[r2SCAN] Cr8B3C [C2]: mean bond length at the B site for 10-fold coordination = 2.160 Å, mean bond length at the C site for 10-fold coordination = 2.145 Å